Simulation summary

Formula & Symmetry & Functional & Theoretical band gap [eV] \\
\hline
Mg2GaTe2I3 & P3m1 & DD-r2SCANH with spin-orbit coupling & 1.62 \\